DFT results

Substitutional manganese on the indium site (MnIn) in B1 InAs (substituted fraction x = 1/16) was studied in r2SCAN, where its N(E) within ~0.4 eV of E<sub>F</sub> equals 0.479 states/eV per atom, its spin polarisation in the vicinity of the Fermi level equals 5.49 % and its maximum local spin moment equals 3.825 Bohr magnetons.
rhombohedral OsLi<sub>2</sub>Cl<sub>6</sub> [#148] was studied in r2SCAN, where its N(E) within ~0.4 eV of E<sub>F</sub> equals 0.347 states/eV per atom, its spin polarisation in the vicinity of the Fermi level equals -99.38 % and its maximum local spin moment equals 1.313 Bohr magnetons.
Within HSE06, monoclinic CrNb<sub>3</sub> [#12] is found to have a mean atomic volume of 16.3 Å3/atom.
Within HSE06, neutral silicon on the germanium site (SiGe) in tetragonal ordered Sn<sub>0.5</sub>Ge<sub>0.25</sub>Si<sub>0.25</sub> [#122] (32-atom supercell) is found to have a calculated maximum bandgap in the neighbourhood of the Fermi energy of 0.647 eV and a calculated ε(lowest unoccupied) − ε(highest occupied) of 0.647 eV.
rhombohedral BiCa<sub>2</sub>Sb [#160] was studied in PBEsol, where its θ<sub>D</sub> from elastic constants equals 175.0 K.
Within r2SCAN, a (100) slab of monoclinic SnAgYTe<sub>3</sub> [#11] (thickness t = 8.5 Å) is found to have a surface energy per unit area of 0.34 J/m2.
A (10-10) slab of hexagonal PdScY [#189] (thickness t = 6.1 Å) was studied in r2SCAN, where its N(E) within ~0.2 eV of E<sub>F</sub> equals 1.573 states/eV per atom.
Within r2SCAN, the (110) surface of TiIrPdCu [F-43m] (8.5 Å film) is found to have a N(E) within ~0.2 eV of E<sub>F</sub> of 0.474 states/eV per atom.
Substitutional bismuth on the germanium site (BiGe) (site 2 of 3) in orthorhombic PdPt<sub>3</sub>Ca<sub>2</sub>Ge<sub>4</sub> [#21] (substituted fraction x = 1/12) was studied in SevenNet-l3i5 (machine-learned potential), where its energy of substitution equals 1.08 eV.
Within OFR2, Ta substituting for Nb in NbIr2Rh [P4/mmm] (12.5% Ta) is found to have a N(E) within ~0.4 eV of E<sub>F</sub> of 0.467 states/eV per atom.
Y2Se3S [P1] was studied in HSE06, where its θ<sub>D</sub> from elastic constants equals 265.6 K.
A neutral silicon vacancy (VSi) (site 1 of 4) in orthorhombic ordered Hf<sub>0.5</sub>Ti<sub>0.5</sub>Si<sub>2</sub> [#51] (48-atom supercell, referenced to the pure elements) was studied in r2SCAN, where its E<sub>form</sub> equals 0.47 eV.